First-principles data

With PET-OMAD-S (machine-learned potential), we obtain for SnAgIn2Au (Amm2, orthorhombic) an average volume per atom of 21.6 Å3/atom. Calculations on ordered Cd0.75Hg0.25S0.25Te0.75 (P3m1, trigonal) with DFT-PBEsol yield a calculated energy gap between occupied and unoccupied states of 0.000 eV.